{"compound": "Cu16Si7As2Se23", "space_group": "P1", "method": "r²SCANh", "density [g/cm³]": 5.28, "energy above competing phases [meV/atom]": 29}
{"compound": "triclinic Al4 Cd3 Se15 Zn7", "space_group": "P1, triclinic", "method": "r2SCAN", "density [g/cm³]": 4.83, "energy above competing phases [meV/atom]": 31}
{"compound": "trigonal Ga3 Te6 Y1", "space_group": "P-31c, trigonal", "method": "r²SCAN+rVV10", "density [g/cm³]": 4.41, "energy above competing phases [meV/atom]": 50, "cohesive energy [eV/atom]": 3.50}
{"compound": "monoclinic Cs2 N2 O2 Sc3", "space_group": "P2_1/m, monoclinic", "method": "r2SCAN", "density [g/cm³]": 2.72, "energy above competing phases [meV/atom]": 30, "cohesive energy [eV/atom]": 5.43, "states at Fermi level [per eV per atom]": 0.20}
{"compound": "tetragonal C1 N4 Nb4", "space_group": "I4/m, tetragonal", "method": "r2SCAN", "density [g/cm³]": 7.00, "energy above competing phases [meV/atom]": 169, "cohesive energy [eV/atom]": 6.85, "states at Fermi level [per eV per atom]": 0.13}
{"compound": "Ti28Au12Si2C21", "space_group": "P1", "method": "r2SCAN", "density [g/cm³]": 8.33, "energy above competing phases [meV/atom]": 17, "cohesive energy [eV/atom]": 6.23, "states at Fermi level [per eV per atom]": 0.32}
{"compound": "monoclinic H4 O4 Si3", "space_group": "P2_1, monoclinic", "method": "r²SCAN+D4", "density [g/cm³]": 1.87, "energy above competing phases [meV/atom]": 37}
{"compound": "tetragonal Ca2 Pb4 S7 Sr1", "space_group": "I4/mmm, tetragonal", "method": "r²SCAN+rVV10", "density [g/cm³]": 5.66, "energy above competing phases [meV/atom]": 21, "cohesive energy [eV/atom]": 4.30}
{"compound": "rhombohedral C3 N1 Sc1 Zr3", "space_group": "R3m, rhombohedral", "method": "r2SCAN", "density [g/cm³]": 6.01, "energy above competing phases [meV/atom]": 69, "cohesive energy [eV/atom]": 7.32, "states at Fermi level [per eV per atom]": 0.13}
{"compound": "columbite nickel(II) niobate", "method": "r²SCAN+U+rVV10", "density [g/cm³]": 5.67, "energy above competing phases [meV/atom]": -43}
{"compound": "hexagonal Ag1 Pt1", "space_group": "P-6m2, hexagonal", "method": "r2SCAN", "density [g/cm³]": 15.66, "energy above competing phases [meV/atom]": 11, "cohesive energy [eV/atom]": 4.35, "states at Fermi level [per eV per atom]": 0.39}
{"compound": "Tl2Rh2O7", "space_group": "Fd-3m", "method": "r2SCAN", "density [g/cm³]": 9.22, "energy above competing phases [meV/atom]": -15, "cohesive energy [eV/atom]": 4.06, "states at Fermi level [per eV per atom]": 0.27}
{"compound": "trigonal Ba1 F2 S1 Sr1", "space_group": "P3m1, trigonal", "method": "r2SCAN", "density [g/cm³]": 4.30, "energy above competing phases [meV/atom]": 41, "cohesive energy [eV/atom]": 5.17}
{"compound": "cubic Be3 Cd1 Te4", "space_group": "P-43m, cubic", "method": "r²SCAN+rVV10", "density [g/cm³]": 5.33, "energy above competing phases [meV/atom]": 63, "cohesive energy [eV/atom]": 3.29}
{"compound": "orthorhombic Cl2 Cs1 Pr1 Te1", "space_group": "Pnma, orthorhombic", "method": "r²SCAN+rVV10", "density [g/cm³]": 4.33, "energy above competing phases [meV/atom]": 52}
{"compound": "triclinic H1 In2 N1 Rb6 S5", "space_group": "P1, triclinic", "method": "r²SCAN+rVV10", "density [g/cm³]": 3.54, "energy above competing phases [meV/atom]": 33, "cohesive energy [eV/atom]": 3.24}
{"compound": "orthorhombic Mg2 O3 Zn1", "space_group": "Cmc2_1, orthorhombic", "method": "r²SCAN+rVV10", "density [g/cm³]": 3.83, "energy above competing phases [meV/atom]": 87, "cohesive energy [eV/atom]": 4.79}
{"compound": "orthorhombic As1 F10 Na1 Sr2", "space_group": "Cmcm, orthorhombic", "method": "r2SCAN", "density [g/cm³]": 4.33, "cohesive energy [eV/atom]": 4.21}
{"compound": "orthorhombic Be1 S2 Zn1", "space_group": "Pmc2_1, orthorhombic", "method": "r²SCAN+rVV10", "density [g/cm³]": 3.44, "energy above competing phases [meV/atom]": 25, "cohesive energy [eV/atom]": 4.01}
{"compound": "cubic Ag1 O3 Re1", "space_group": "F-43m, cubic", "method": "r2SCAN", "density [g/cm³]": 8.38, "energy above competing phases [meV/atom]": 224, "cohesive energy [eV/atom]": 4.97, "states at Fermi level [per eV per atom]": 0.30}
{"compound": "orthorhombic Fe2 Mn1 Sn3", "space_group": "Cmmm, orthorhombic", "method": "r2SCAN", "density [g/cm³]": 7.73}
{"compound": "Mg5Al3", "space_group": "P63/mcm", "method": "r2SCAN", "density [g/cm³]": 2.04, "cohesive energy [eV/atom]": 2.35, "states at Fermi level [per eV per atom]": 0.465}
{"compound": "hexagonal B3 Hf2 Na1 Sn1", "space_group": "P-6m2, hexagonal", "method": "r2SCAN", "density [g/cm³]": 8.44, "energy above competing phases [meV/atom]": 78, "cohesive energy [eV/atom]": 5.82, "states at Fermi level [per eV per atom]": 0.17}
{"compound": "monoclinic Dy2 Ga1 Ru2 Si3", "space_group": "P2_1/m, monoclinic", "method": "r2SCAN", "density [g/cm³]": 7.95, "energy above competing phases [meV/atom]": 21, "states at Fermi level [per eV per atom]": 0.34}
{"compound": "monoclinic C8 Cu1 N16 Na15", "space_group": "Cm, monoclinic", "system": "NM calculation", "method": "r2SCAN", "density [g/cm³]": 2.38, "cohesive energy [eV/atom]": 4.45}
{"compound": "orthorhombic O4 Si1 Te1 Y2", "space_group": "Pbcm, orthorhombic", "method": "r2SCAN", "density [g/cm³]": 5.59, "energy above competing phases [meV/atom]": 26, "cohesive energy [eV/atom]": 6.48}
{"compound": "monoclinic Mg3TeO6 (magnesium orthotellurate)", "space_group": "C2/c, monoclinic", "experiment": "Mg3TeO6 (rhombohedral Mg3TeO6 type, R-3): density = 4.47 g/cm³ (X-ray density)", "method": "r2SCAN", "density [g/cm³]": 4.28, "energy above competing phases [meV/atom]": 44, "cohesive energy [eV/atom]": 4.74}
{"compound": "cubic Ba16 Bi8 In7 La1 O48", "space_group": "Fm-3m, cubic", "method": "r²SCANh", "density [g/cm³]": 7.60, "energy above competing phases [meV/atom]": 7}
{"compound": "Cd3Sn", "space_group": "Pmmn", "method": "r2SCAN", "density [g/cm³]": 7.80, "energy above competing phases [meV/atom]": 105, "cohesive energy [eV/atom]": 1.51, "states at Fermi level [per eV per atom]": 0.35}
{"compound": "trigonal C3 N12 Sc8", "space_group": "P-31m, trigonal", "method": "HSEsol", "density [g/cm³]": 3.48, "energy above competing phases [meV/atom]": 93}
{"compound": "orthorhombic Ba2 Bi1 O6 P1", "space_group": "Cmc2_1, orthorhombic", "method": "r2SCAN", "density [g/cm³]": 5.58, "energy above competing phases [meV/atom]": 52, "cohesive energy [eV/atom]": 5.32}
{"compound": "rhombohedral Bi2S3 (bismuth sulphide)", "space_group": "R-3m, rhombohedral", "experiment": "Bi2S3 (Pnma): cohesive energy = 2.89 eV per atom (heats of formation); Bi2S3 (bismuthinite, Pnma): density = 6.78 g/cm³", "method": "r2SCAN", "density [g/cm³]": 6.25, "energy above competing phases [meV/atom]": 26, "cohesive energy [eV/atom]": 3.09}